Relaxed structures from a DFT study of these cases:
- an O vacancy with 2 N in place of 2 O beside it near the interface of amorphous La2O3 on amorphous SiO2
- an O vacancy near the interface of amorphous La2O3 on amorphous SiO2

They can include metastable forms and reference structures, such as a clean host or a free molecule. Learned potentials proposed many of the starting structures, and made any amorphous part.

A periodic cell (La36N2O121Si35, charge +2), relaxed in HSE06:
194
Lattice="11 0 0 0 11 0 0 0 26.0342" pbc="T T T"
Si 1.147 3.953 0.014
La 5.007 10.402 0.141
La 1.355 0.875 0.33
O 4.646 5.799 0.31
O 0.982 8.146 0.447
O 5.87 8.106 0.369
La 8.719 3.006 0.713
O 2.6 3.57 0.696
O 7.442 10.802 0.702
O 9.999 0.441 0.805
La 10.095 6.613 0.847
O 0.035 3.249 0.958
O 3.091 10.602 1.037
La 2.584 6.679 1.528
O 5.361 3.116 1.731
O 8.588 5.015 2.069
O 5.384 10.523 2.539
O 0.491 6.003 2.631
O 9.529 8.395 2.62
La 7.248 8.998 2.564
O 1.392 1.064 2.8
O 8.552 2.093 2.805
La 6.241 5.31 2.77
La 3.023 3.357 3.051
La 10.122 0.172 3.213
O 3.902 5.528 3.338
O 2.521 8.122 3.324
La 3.046 10.44 3.375
La 6.394 1.549 3.508
La 10.11 4.072 3.813
O 6.327 7.458 4.074
La 0.219 7.666 4.189
O 6.428 3.89 4.403
O 8.052 10.343 4.39
O 3.749 1.867 4.604
O 1.383 3.719 4.69
O 0.658 10.076 4.845
O 10.299 1.836 4.888
La 4.002 7.322 5.167
O 10.191 5.625 5.511
La 1.43 1.597 5.592
O 3.527 9.826 5.698
O 6.418 1.406 5.85
O 1.715 7.412 6.11
La 7.527 8.499 6.095
La 5.232 3.554 6.28
La 8.698 0.996 6.36
La 1.463 5.105 6.637
O 3.845 5.458 6.787
La 1.518 9.533 6.964
O 5.488 8.089 7.096
La 5.09 10.79 7.138
O 8.948 2.998 7.538
O 1.616 2.749 7.586
O 9.016 7.847 7.615
O 7.474 10.314 7.585
O 10.669 0.046 7.692
La 8.961 5.499 7.777
O 6.544 4.77 7.945
O 5.085 2.002 8.205
O 0.152 5.235 8.524
O 3.047 10.645 8.483
La 5.138 6.529 8.823
La 7.16 2.771 9.129
La 9.34 9.739 9.129
La 10.625 2.679 9.191
La 3.087 2.07 9.323
O 8.86 1.231 9.986
O 8.906 4.329 10.015
O 0.197 8.612 10.426
La 1.035 5.932 10.541
O 6.941 6.72 10.457
N 3.12 7.02 10.535
O 1.288 3.517 10.601
La 2.42 9.557 10.669
N 4.227 7.842 10.903
O 2.474 0.859 11.111
O 4.052 3.533 11.187
O 6.636 2.704 11.414
O 8.505 9.72 11.354
La 6.369 8.632 11.668
La 8.068 5.241 11.908
La 8.321 1.026 12.188
Si 5.317 3.263 12.155
O 5.878 10.943 12.332
La 2.009 2.546 12.542
O 10.565 6.251 12.574
La 10.175 8.73 12.649
O 10.903 1.596 12.77
O 5.74 4.686 12.808
La 4.011 6.219 12.759
O 1.542 9.463 12.912
O 1.805 5.072 13.104
O 4.731 2.172 13.27
O 8.676 3.317 13.253
O 8.114 7.56 13.327
Si 5.063 0.58 13.553
Si 0.458 5.649 13.803
O 5.643 7.632 13.788
O 9.664 10.686 13.927
O 3.611 10.903 13.866
Si 10.689 0.887 14.215
Si 2.192 10.174 14.195
O 10.611 4.556 14.634
Si 7.067 7.707 14.568
O 1.176 0.353 14.744
Si 9.365 3.479 14.687
O 6.049 0.519 14.845
O 0.893 6.891 14.822
O 10.023 2.056 15.176
O 2.49 8.964 15.251
O 7.217 9.164 15.285
O 3.426 6.39 15.37
O 8.214 4.064 15.703
O 7.37 6.583 15.702
Si 2.159 7.446 15.68
Si 6.655 10.515 15.962
O 5.563 4.812 16.133
Si 7.175 5.122 16.364
Si 4.154 5.463 16.568
O 7.832 0.284 16.759
O 3.047 4.345 16.948
O 5.452 10.178 16.982
O 2.011 7.462 17.287
O 0.891 2.96 17.722
O 4.371 6.481 17.805
O 7.478 5.104 17.969
Si 8.273 1.107 18.067
O 9.868 1.357 18.086
O 7.503 2.526 18.206
Si 2.323 3.554 18.163
Si 3.231 7.498 18.376
Si 5.144 9.892 18.53
O 3.326 2.361 18.575
O 3.847 8.951 18.592
Si 10.686 2.587 18.742
O 9.658 3.832 18.932
Si 8.036 3.896 18.9
O 6.457 9.175 19.194
O 4.789 0.27 19.308
O 7.906 0.318 19.416
O 1.946 4.519 19.415
Si 3.693 1.348 19.777
O 2.698 6.982 19.783
Si 7.585 9.914 20.097
O 0.295 2.19 20.195
O 2.37 0.574 20.291
O 9.001 9.156 20.35
O 7.503 3.997 20.433
Si 2.46 5.574 20.516
O 4.285 2.269 20.98
O 3.865 4.958 21.037
Si 1.02 1.035 21.067
O 10.984 10.813 21.181
O 0.348 8.229 21.311
Si 10.244 9.403 21.387
O 6.834 10.215 21.495
Si 4.297 3.635 21.832
O 1.456 5.917 21.752
Si 7.338 3.808 22.019
Si 1.337 7.447 22.328
O 2.891 7.981 22.344
O 5.766 3.858 22.447
O 1.499 1.609 22.508
O 7.884 2.375 22.585
O 8.042 5.018 22.816
O 9.567 9.402 22.848
Si 6.276 10.07 22.96
O 3.3 3.51 23.114
O 4.75 9.599 23.165
Si 3.876 8.287 23.563
O 6.292 0.508 23.718
Si 2.294 2.349 23.7
O 0.848 7.7 23.85
O 7.165 9.02 23.801
Si 7.461 1.631 23.965
O 4.886 7.113 24.016
Si 8.74 8.694 24
O 8.946 7.112 24.108
Si 8.267 5.639 24.285
O 8.727 0.847 24.632
O 1.149 3.07 24.633
O 3.24 1.544 24.733
O 0.956 10.249 24.812
O 3.058 8.631 24.929
Si 1.367 8.747 25.042
O 6.891 2.649 25.064
O 6.857 5.877 25.096
O 9.213 4.837 25.264
O 9.165 9.287 25.447
Si 5.573 6.814 25.479
La 4.738 3.503 25.621
O 1.066 5.527 25.939
Si 8.834 10.82 25.932

A periodic cell (La36N2O121Si35, charge +1, net moment 1 μB), relaxed in HSE06:
194
Lattice="11 0 0 0 11 0 0 0 26.0342" pbc="T T T"
Si 1.155 3.948 0.007
La 4.985 10.418 0.151
La 1.352 0.878 0.344
O 4.632 5.805 0.272
O 5.855 8.116 0.334
O 0.979 8.154 0.431
La 8.706 3.014 0.735
O 2.601 3.532 0.685
O 7.432 10.822 0.666
O 9.989 0.452 0.797
O 0.03 3.257 0.944
La 10.108 6.605 0.856
O 3.065 10.576 1.041
La 2.602 6.708 1.525
O 5.379 3.122 1.702
O 8.601 5.021 2.062
La 7.259 9.01 2.521
O 5.372 10.531 2.512
O 0.515 6.003 2.621
O 9.527 8.361 2.603
O 1.393 1.071 2.777
O 8.551 2.115 2.821
La 6.25 5.322 2.773
La 3.037 3.381 3.044
La 10.125 0.201 3.216
O 3.905 5.557 3.283
O 2.516 8.146 3.316
La 3.053 10.464 3.397
La 6.382 1.536 3.55
La 10.142 4.087 3.816
O 6.339 7.46 3.999
La 0.237 7.677 4.184
O 8.042 10.386 4.298
O 6.388 3.897 4.401
O 3.754 1.849 4.531
O 1.417 3.734 4.695
O 0.637 10.087 4.835
O 10.339 1.866 4.875
La 4.008 7.345 5.167
O 10.202 5.641 5.489
La 1.462 1.613 5.604
O 3.514 9.842 5.731
O 6.418 1.427 5.87
La 7.577 8.485 6.022
O 1.711 7.426 6.1
La 8.707 1.031 6.339
La 5.237 3.564 6.315
La 1.472 5.126 6.647
O 3.843 5.478 6.741
O 5.531 8.081 6.971
La 1.481 9.552 6.976
La 5.117 10.714 7.262
O 7.565 10.296 7.425
O 8.939 3.015 7.543
O 1.632 2.764 7.582
O 9.008 7.83 7.614
O 10.639 0.081 7.688
La 8.948 5.499 7.807
O 6.536 4.787 7.958
O 5.073 2.013 8.213
O 0.15 5.227 8.525
O 2.954 10.681 8.47
La 5.172 6.621 8.829
La 7.145 2.768 9.15
La 9.258 9.745 9.11
La 10.62 2.668 9.181
La 3.087 2.06 9.339
O 8.849 1.236 9.975
O 8.904 4.331 10.027
O 0.196 8.601 10.423
La 1.026 5.922 10.545
O 6.919 6.688 10.482
N 3.104 6.986 10.541
O 1.284 3.493 10.604
La 2.441 9.545 10.653
N 4.199 7.793 10.95
O 2.496 0.846 11.136
O 4.041 3.545 11.251
O 6.616 2.679 11.428
O 8.522 9.727 11.37
La 6.328 8.684 11.603
La 8.062 5.26 11.925
La 8.309 1.009 12.182
Si 5.319 3.253 12.193
La 2.01 2.535 12.549
O 5.935 10.942 12.457
O 10.564 6.245 12.585
La 10.177 8.729 12.628
O 10.899 1.593 12.781
La 4.023 6.183 12.752
O 5.77 4.665 12.851
O 1.549 9.467 12.91
O 1.798 5.055 13.125
O 4.732 2.172 13.317
O 8.67 3.309 13.257
O 8.12 7.549 13.327
Si 5.065 0.588 13.627
Si 0.453 5.641 13.812
O 5.629 7.617 13.788
O 9.658 10.679 13.941
O 3.608 10.908 13.901
Si 10.68 0.881 14.221
Si 2.186 10.173 14.198
Si 7.056 7.707 14.544
O 10.6 4.555 14.649
Si 9.358 3.473 14.687
O 1.167 0.348 14.755
O 0.887 6.879 14.839
O 5.998 0.551 14.957
O 10.015 2.053 15.187
O 2.477 8.964 15.261
O 7.204 9.169 15.265
O 3.422 6.389 15.384
O 8.206 4.062 15.705
O 7.361 6.592 15.701
Si 2.154 7.445 15.683
Si 6.649 10.493 15.988
O 5.56 4.813 16.147
Si 7.174 5.13 16.357
Si 4.152 5.468 16.575
O 7.839 0.249 16.781
O 3.048 4.348 16.965
O 5.469 10.109 17.02
O 2.008 7.466 17.293
O 0.898 2.945 17.725
O 4.368 6.482 17.817
O 7.484 5.103 17.965
Si 8.277 1.094 18.071
O 9.873 1.341 18.096
O 7.512 2.518 18.202
Si 2.327 3.542 18.168
Si 3.221 7.491 18.385
O 3.335 2.347 18.569
O 3.837 8.939 18.642
Si 5.145 9.864 18.566
Si 10.69 2.577 18.743
O 9.664 3.824 18.926
Si 8.041 3.892 18.889
O 6.451 9.154 19.249
O 4.796 0.259 19.318
O 7.903 0.313 19.422
O 1.943 4.488 19.433
Si 3.699 1.339 19.776
O 2.673 6.96 19.781
Si 7.591 9.915 20.116
O 0.295 2.181 20.199
O 2.373 0.568 20.287
O 7.511 3.997 20.424
O 9.006 9.153 20.352
Si 2.453 5.558 20.524
O 4.291 2.267 20.973
O 3.864 4.954 21.041
Si 1.026 1.027 21.068
O 10.994 10.802 21.18
O 0.343 8.216 21.303
Si 10.247 9.396 21.39
O 6.863 10.247 21.515
Si 4.302 3.629 21.832
O 1.452 5.906 21.761
Si 7.345 3.808 22.011
Si 1.337 7.442 22.324
O 2.886 7.985 22.325
O 5.772 3.86 22.434
O 1.509 1.598 22.505
O 7.885 2.37 22.568
O 8.051 5.016 22.806
O 9.569 9.4 22.848
Si 6.277 10.084 22.968
O 3.307 3.495 23.111
O 4.75 9.606 23.13
Si 3.875 8.299 23.542
O 6.287 0.521 23.726
Si 2.3 2.335 23.704
O 0.847 7.705 23.841
O 7.162 9.024 23.8
Si 7.467 1.637 23.958
O 4.883 7.121 23.983
Si 8.737 8.696 24
O 8.944 7.114 24.095
Si 8.267 5.64 24.279
O 8.736 0.842 24.603
O 1.154 3.065 24.623
O 3.246 1.525 24.729
O 0.951 10.259 24.796
O 3.056 8.646 24.904
O 6.91 2.667 25.047
Si 1.365 8.76 25.031
O 6.85 5.883 25.071
O 9.21 4.841 25.259
O 9.162 9.292 25.445
Si 5.564 6.821 25.451
La 4.748 3.505 25.625
O 1.093 5.523 25.93
Si 8.832 10.831 25.916

A periodic cell (La36N2O121Si35), relaxed in HSE06:
194
Lattice="11 0 0 0 11 0 0 0 26.0342" pbc="T T T"
O 4.599 5.773 0.13
La 4.873 10.436 0.107
O 0.962 8.136 0.342
O 5.729 8.119 0.277
La 1.296 0.85 0.41
O 7.379 10.799 0.578
O 2.685 3.328 0.72
O 9.941 0.394 0.838
La 8.662 2.991 0.778
O 0.082 3.222 0.847
La 10.256 6.462 0.917
O 2.969 10.479 1.088
La 2.731 6.916 1.449
O 5.997 3.233 1.523
O 8.7 4.95 2.18
La 7.241 8.98 2.457
O 5.335 10.576 2.46
O 0.814 6.112 2.576
O 9.495 8.251 2.559
La 6.339 5.281 2.778
O 1.348 1.069 2.919
O 8.549 2.045 2.851
La 2.597 3.619 3.141
O 3.972 5.574 3.108
La 10.036 0.125 3.302
O 2.666 8.236 3.38
La 6.308 1.528 3.489
La 3.051 10.548 3.459
O 6.342 7.468 3.959
O 4.034 2.32 4.193
La 9.511 3.941 4.226
La 0.212 7.645 4.197
O 7.941 10.279 4.299
O 6.932 4.045 4.526
O 1.002 3.687 4.801
O 0.468 9.927 4.826
O 10.101 1.695 5.036
La 3.983 7.15 5.041
O 10.043 5.792 5.61
La 1.245 1.557 5.73
O 6.323 1.393 5.803
O 3.082 10.691 5.894
La 7.401 8.586 6.013
O 1.747 7.43 6.11
La 5.311 3.538 6.223
O 3.639 5.174 6.222
La 8.494 1.057 6.551
La 1.307 5.138 6.636
O 5.246 8.351 6.731
La 1.444 9.561 7.041
O 8.74 3.162 7.519
O 7.401 10.313 7.603
La 4.962 10.674 7.581
O 10.606 10.967 7.604
O 1.43 2.801 7.656
O 8.762 7.907 7.737
La 8.797 5.636 7.795
O 6.408 4.957 7.963
O 5.03 2.107 8.267
O 0.026 5.316 8.572
O 2.814 10.742 8.698
La 5.005 6.955 9.04
La 9.305 9.743 9.122
La 10.524 2.957 9.211
La 6.982 3.063 9.27
La 2.988 2.197 9.388
O 5.093 9.235 9.718
O 8.877 1.393 9.902
O 8.695 4.514 10.112
O 0.046 8.517 10.485
La 0.987 6.15 10.589
N 3.121 7.01 10.566
O 1.232 3.559 10.652
La 2.873 9.719 10.81
N 6.203 6.655 11.013
O 2.525 1.017 11.213
O 4.124 3.595 11.321
O 8.509 9.864 11.357
O 6.486 2.264 11.504
La 6.391 8.889 11.686
La 8.549 1.19 12.119
La 7.963 5.43 12.095
Si 5.325 3.07 12.285
O 4.73 10.443 12.432
La 4.288 6.079 12.472
La 1.97 2.659 12.623
O 10.569 6.328 12.691
La 10.216 8.806 12.652
O 10.992 1.49 12.995
O 5.926 4.38 13.006
O 1.54 9.59 13.027
O 1.859 5.15 13.077
O 8.788 3.369 13.214
O 4.561 2.039 13.333
O 8.148 7.661 13.356
Si 4.646 0.435 13.676
Si 0.522 5.66 13.825
O 5.637 7.675 13.832
O 9.423 10.745 13.945
Si 10.549 0.797 14.399
O 3.242 0.207 14.459
Si 1.999 10.153 14.454
O 5.994 0.291 14.603
O 10.748 4.464 14.616
Si 7.063 7.744 14.57
Si 9.427 3.489 14.675
O 0.914 6.81 14.942
O 0.786 0.022 15.143
O 9.925 2.051 15.272
O 2.484 8.879 15.349
O 3.498 6.329 15.393
O 7.275 9.13 15.402
O 8.283 4.111 15.667
O 7.386 6.576 15.663
Si 2.22 7.343 15.726
Si 6.635 10.516 15.879
O 5.639 4.743 16.16
Si 7.23 5.133 16.344
O 7.751 0.414 16.646
Si 4.223 5.402 16.557
O 3.115 4.277 16.938
O 5.426 10.241 16.917
O 2.079 7.319 17.344
O 0.967 2.869 17.713
O 4.465 6.387 17.824
O 7.591 5.148 17.943
Si 8.261 1.139 17.99
O 9.87 1.327 18.066
O 7.548 2.579 18.184
Si 2.381 3.509 18.154
Si 3.325 7.403 18.385
O 3.909 8.88 18.536
Si 5.174 9.856 18.452
O 3.4 2.343 18.602
Si 10.737 2.53 18.716
O 9.754 3.814 18.88
Si 8.134 3.931 18.865
O 6.509 9.136 19.071
O 4.824 0.201 19.283
O 7.867 0.312 19.31
O 1.972 4.5 19.38
Si 3.749 1.285 19.767
O 2.851 6.913 19.824
Si 7.601 9.899 19.999
O 2.409 0.518 20.241
O 0.337 2.139 20.179
O 9.037 9.181 20.249
O 7.64 4.053 20.403
Si 2.504 5.509 20.52
Si 1.081 0.988 21.049
O 4.372 2.155 20.988
O 3.847 4.816 21.081
O 0.335 8.187 21.219
O 0.035 10.777 21.161
Si 10.255 9.383 21.323
O 6.842 10.151 21.397
O 1.485 5.907 21.727
Si 4.388 3.517 21.846
Si 7.451 3.802 21.98
Si 1.344 7.453 22.255
O 2.872 8.049 22.255
O 5.872 3.831 22.353
O 1.619 1.532 22.477
O 8.008 2.353 22.488
O 8.128 4.99 22.822
O 9.559 9.381 22.77
Si 6.309 10.066 22.883
O 4.765 9.641 23.08
O 3.49 3.317 23.183
Si 3.867 8.343 23.473
O 6.383 0.518 23.591
Si 2.426 2.177 23.729
O 7.171 8.989 23.717
O 0.843 7.731 23.763
Si 7.551 1.632 23.878
O 4.86 7.146 23.89
Si 8.749 8.682 23.948
O 8.989 7.107 24.043
Si 8.293 5.656 24.284
O 8.79 0.848 24.587
O 1.3 2.973 24.606
O 3.313 1.313 24.761
O 3.039 8.691 24.832
O 0.919 10.288 24.768
O 6.969 2.687 24.919
O 6.851 5.942 25.008
Si 1.338 8.785 24.962
O 9.187 4.873 25.325
Si 5.526 6.827 25.36
O 9.154 9.295 25.383
La 4.859 3.492 25.666
O 1.301 5.442 25.921
Si 8.813 10.817 25.89
Si 1.292 3.865 26.023

A periodic cell (La36N2O121Si35, charge -1, net moment 1 μB), relaxed in HSE06:
194
Lattice="11 0 0 0 11 0 0 0 26.0342" pbc="T T T"
Si 1.342 3.881 0.079
La 4.879 10.459 0.065
O 5.656 8.111 0.232
O 0.961 8.186 0.299
La 1.297 0.864 0.475
O 7.384 10.796 0.544
O 9.946 0.399 0.824
La 8.686 3.01 0.778
O 0.088 3.244 0.873
O 2.698 3.342 0.858
La 10.312 6.47 0.916
O 3 10.5 1.072
La 2.799 7.033 1.397
O 6.12 3.306 1.536
O 8.79 4.953 2.195
O 5.377 10.614 2.396
O 9.438 8.221 2.506
La 7.207 8.992 2.457
O 0.896 6.166 2.594
O 8.592 2.036 2.831
La 6.484 5.319 2.837
O 1.239 0.864 2.919
O 4.107 5.709 2.895
La 10.035 0.031 3.302
O 2.875 8.343 3.326
La 6.349 1.547 3.433
La 2.721 3.846 3.366
La 3.148 10.66 3.454
O 4.047 2.189 4.032
O 6.376 7.483 4.009
La 9.608 3.862 4.219
La 0.034 7.499 4.263
O 7.865 10.269 4.305
O 6.959 4.009 4.543
O 0.979 3.659 4.896
La 3.983 7.155 4.924
O 0.168 9.727 4.928
O 10.083 1.632 5.045
O 3.583 4.9 5.563
O 9.848 5.8 5.556
O 6.282 1.403 5.749
La 1.194 1.529 5.837
O 2.906 10.72 5.912
O 1.746 7.339 6.012
La 7.333 8.575 6.054
La 5.327 3.469 6.203
La 8.429 0.982 6.489
La 1.512 5.134 6.831
O 5.176 8.282 6.759
La 1.287 9.424 7.025
O 8.678 3.055 7.559
O 7.302 10.306 7.639
O 10.528 0.089 7.691
O 1.468 2.781 7.75
La 8.738 5.575 7.713
La 4.787 10.6 7.676
O 8.726 7.882 7.759
O 6.301 4.934 7.942
O 4.968 2.088 8.284
O 10.849 5.194 8.543
O 2.686 10.187 8.63
N 2.874 5.501 8.969
La 4.896 6.749 8.95
La 9.233 9.746 9.14
La 10.509 2.802 9.177
La 6.983 2.96 9.279
La 3.134 3.069 9.423
O 4.999 9.225 9.796
O 8.808 1.362 10.012
O 8.548 4.492 10.097
La 1.023 6.032 10.362
O 10.953 8.49 10.42
O 1.036 3.665 10.742
La 2.88 10.051 10.841
O 2.614 1.309 10.99
N 5.992 6.547 11.121
O 8.44 9.813 11.375
O 6.446 2.365 11.577
O 4.101 3.762 11.642
La 6.292 8.819 11.656
La 7.944 5.376 12.068
La 8.463 1.12 12.195
O 4.812 10.567 12.431
Si 5.346 3.126 12.473
La 1.915 2.67 12.609
La 10.232 8.741 12.577
La 4.351 6.029 12.747
O 10.61 6.29 12.664
O 10.973 1.436 12.968
O 1.526 9.711 13.006
O 1.929 5.125 13.134
O 8.779 3.34 13.214
O 5.998 4.386 13.242
O 8.157 7.619 13.343
O 4.589 2.065 13.486
Si 4.709 0.455 13.743
Si 0.55 5.631 13.8
O 5.661 7.686 13.937
O 9.46 10.673 13.97
Si 10.564 0.757 14.389
O 3.315 0.145 14.511
Si 2.013 10.165 14.459
O 6.081 0.284 14.629
O 10.781 4.411 14.577
Si 7.128 7.74 14.59
Si 9.444 3.463 14.66
O 0.913 6.756 14.965
O 0.834 0.064 15.165
O 9.927 2.017 15.253
O 2.45 8.848 15.314
O 3.517 6.325 15.421
O 7.36 9.118 15.436
O 8.326 4.096 15.68
O 7.46 6.574 15.683
Si 2.21 7.321 15.73
Si 6.713 10.501 15.902
O 5.68 4.766 16.196
Si 7.284 5.133 16.351
Si 4.261 5.414 16.59
O 7.82 0.406 16.668
O 5.482 10.246 16.924
O 3.16 4.286 16.972
O 2.096 7.327 17.351
O 1.001 2.875 17.729
O 4.496 6.415 17.841
O 7.646 5.162 17.95
Si 8.307 1.154 18.004
O 9.915 1.331 18.108
O 7.599 2.598 18.174
Si 2.409 3.522 18.178
Si 3.344 7.425 18.388
O 3.923 8.905 18.526
Si 5.199 9.872 18.455
O 3.422 2.356 18.635
Si 10.781 2.541 18.745
O 9.799 3.825 18.902
Si 8.179 3.945 18.872
O 6.528 9.149 19.08
O 4.844 0.215 19.286
O 7.869 0.346 19.32
O 1.983 4.524 19.387
Si 3.779 1.299 19.798
O 2.876 6.93 19.826
Si 7.62 9.926 19.998
O 0.389 2.165 20.208
O 9.066 9.222 20.215
O 2.445 0.533 20.287
O 7.671 4.065 20.401
Si 2.519 5.531 20.529
O 4.412 2.172 21.007
Si 1.118 1.013 21.093
O 3.85 4.824 21.092
O 0.333 8.212 21.183
O 0.063 10.807 21.177
Si 10.267 9.417 21.308
O 6.87 10.175 21.395
O 1.494 5.944 21.722
Si 4.41 3.537 21.867
Si 7.474 3.827 21.981
Si 1.346 7.497 22.231
O 2.862 8.116 22.206
O 5.896 3.878 22.337
O 1.647 1.561 22.521
O 8.02 2.377 22.488
O 9.545 9.412 22.738
O 8.162 5.011 22.813
Si 6.314 10.107 22.874
O 4.76 9.706 23.027
O 3.523 3.332 23.202
Si 3.87 8.401 23.417
O 6.384 0.559 23.574
O 0.838 7.788 23.729
O 7.168 9.033 23.718
Si 2.469 2.196 23.778
O 4.891 7.216 23.782
Si 7.55 1.667 23.884
Si 8.748 8.712 23.926
O 8.99 7.139 23.992
Si 8.298 5.694 24.274
O 8.792 0.877 24.577
O 1.373 2.992 24.681
O 0.947 10.351 24.739
O 3.376 1.334 24.792
O 3.044 8.724 24.782
O 6.959 2.72 24.917
Si 1.342 8.843 24.929
O 6.849 5.993 24.967
O 9.184 4.925 25.327
Si 5.493 6.845 25.271
O 9.181 9.32 25.349
La 4.845 3.505 25.767
Si 8.823 10.832 25.873
O 1.338 5.454 25.952
O 4.509 5.781 25.967

A periodic cell (La36N2O121Si35, charge -2), relaxed in HSE06:
194
Lattice="11 0 0 0 11 0 0 0 26.0342" pbc="T T T"
Si 1.336 3.875 0.07
La 4.867 10.456 0.071
O 5.63 8.101 0.215
O 0.965 8.184 0.301
La 1.276 0.86 0.483
O 7.371 10.769 0.522
O 9.932 0.375 0.821
La 8.677 3.007 0.788
O 0.078 3.232 0.851
O 2.685 3.325 0.852
La 10.311 6.469 0.936
O 2.988 10.512 1.063
La 2.811 7.02 1.407
O 6.135 3.293 1.524
O 8.792 4.933 2.204
O 5.372 10.607 2.376
O 9.406 8.195 2.484
La 7.173 8.969 2.451
O 0.898 6.179 2.602
O 8.589 2.018 2.819
O 1.204 0.834 2.894
La 6.479 5.298 2.85
O 4.101 5.668 2.866
O 2.978 8.346 3.298
La 10.016 10.991 3.31
La 2.705 3.811 3.388
La 6.35 1.522 3.455
La 3.138 10.676 3.459
O 4.031 2.118 3.961
O 6.366 7.449 4.003
La 9.572 3.817 4.251
La 10.96 7.445 4.294
O 7.827 10.246 4.276
O 6.941 3.964 4.531
O 0.947 3.616 4.908
La 3.976 7.129 4.923
O 0.13 9.661 4.909
O 10.041 1.582 5.051
O 3.584 4.84 5.51
O 9.733 5.79 5.527
O 6.28 1.396 5.759
La 1.137 1.494 5.906
O 2.845 10.727 5.906
O 1.73 7.297 5.971
La 7.319 8.563 6.049
La 5.333 3.472 6.24
La 8.424 0.979 6.545
O 5.153 8.289 6.728
La 1.54 5.096 6.858
La 1.284 9.371 7.028
O 8.696 3.061 7.548
O 7.288 10.284 7.63
O 10.531 0.013 7.652
La 8.73 5.584 7.733
O 8.747 7.889 7.721
La 4.794 10.586 7.686
O 1.426 2.755 7.791
O 6.319 4.891 7.941
O 4.972 2.072 8.285
O 10.858 5.23 8.532
O 2.695 10.11 8.63
N 2.889 5.417 8.869
La 4.84 6.775 9.027
La 9.222 9.718 9.146
La 10.493 2.886 9.258
La 6.978 2.962 9.286
La 3.133 3.054 9.437
O 5.074 9.293 9.768
O 8.803 1.358 9.994
O 8.596 4.447 10.096
La 1.078 6.088 10.364
O 10.88 8.444 10.406
O 1.068 3.715 10.781
La 2.947 10.014 10.846
O 2.619 1.314 11.011
N 6.084 6.541 11.095
O 8.454 9.827 11.399
O 6.453 2.378 11.576
O 4.117 3.788 11.647
La 6.296 8.797 11.655
La 7.961 5.39 12.058
La 8.457 1.113 12.187
O 4.872 10.612 12.425
Si 5.367 3.157 12.475
La 1.942 2.664 12.625
La 10.249 8.743 12.577
O 10.683 6.301 12.657
La 4.332 6.054 12.77
O 10.955 1.478 12.965
O 1.512 9.773 13.002
O 8.772 3.337 13.225
O 6.037 4.409 13.234
O 1.968 5.089 13.248
O 8.198 7.607 13.376
O 4.616 2.1 13.501
Si 4.738 0.487 13.736
Si 0.572 5.639 13.829
O 5.69 7.673 13.959
O 9.477 10.691 13.988
Si 10.568 0.793 14.386
Si 2.017 10.213 14.448
O 3.34 0.166 14.498
O 6.097 0.314 14.646
O 10.741 4.461 14.608
Si 7.155 7.739 14.605
Si 9.431 3.479 14.667
O 0.906 6.782 14.993
O 0.859 0.136 15.162
O 9.93 2.042 15.27
O 2.426 8.898 15.325
O 3.519 6.385 15.438
O 7.376 9.13 15.438
O 8.303 4.095 15.694
O 7.48 6.597 15.729
Si 2.201 7.37 15.737
Si 6.721 10.507 15.901
O 5.672 4.797 16.205
Si 7.28 5.146 16.362
Si 4.256 5.455 16.589
O 7.825 0.4 16.687
O 5.483 10.241 16.917
O 3.152 4.326 16.971
O 2.094 7.375 17.363
O 1.004 2.895 17.729
O 4.491 6.441 17.855
Si 8.317 1.159 18.009
O 7.636 5.164 17.966
O 9.925 1.339 18.11
O 7.604 2.599 18.177
Si 2.412 3.545 18.17
Si 3.34 7.452 18.398
Si 5.206 9.888 18.451
O 3.43 2.376 18.615
O 3.928 8.928 18.556
Si 10.786 2.554 18.744
O 9.799 3.833 18.907
Si 8.178 3.946 18.876
O 6.538 9.168 19.074
O 4.86 0.242 19.27
O 7.89 0.361 19.337
O 1.989 4.53 19.395
Si 3.788 1.321 19.779
O 2.864 6.945 19.83
Si 7.627 9.937 19.998
O 0.393 2.172 20.206
O 9.068 9.222 20.212
O 2.455 0.55 20.265
O 7.67 4.054 20.405
Si 2.523 5.543 20.532
O 4.416 2.195 20.989
Si 1.128 1.016 21.081
O 3.861 4.846 21.092
O 0.323 8.204 21.186
O 0.08 10.801 21.153
Si 10.27 9.421 21.303
O 6.87 10.182 21.391
O 1.494 5.943 21.726
Si 4.411 3.551 21.864
Si 7.475 3.814 21.985
Si 1.339 7.496 22.235
O 2.849 8.124 22.199
O 5.897 3.882 22.339
O 1.653 1.553 22.512
O 8.012 2.36 22.483
O 9.546 9.437 22.73
O 8.175 4.991 22.812
Si 6.31 10.105 22.869
O 4.755 9.702 23.004
O 3.513 3.337 23.186
Si 3.862 8.405 23.408
O 6.373 0.553 23.572
O 0.834 7.784 23.732
O 7.167 9.026 23.701
Si 2.469 2.196 23.772
O 4.878 7.213 23.761
Si 7.545 1.656 23.885
O 8.996 7.138 23.931
Si 8.749 8.71 23.907
Si 8.305 5.701 24.262
O 8.785 0.858 24.569
O 1.369 2.995 24.664
O 0.937 10.348 24.73
O 3.38 1.337 24.778
O 3.041 8.73 24.772
O 6.957 2.716 24.909
O 6.856 6.019 24.939
Si 1.339 8.843 24.932
Si 5.484 6.838 25.25
O 9.181 4.944 25.329
O 9.178 9.302 25.336
La 4.835 3.483 25.788
O 4.508 5.761 25.933
Si 8.814 10.812 25.867
O 1.334 5.447 25.951
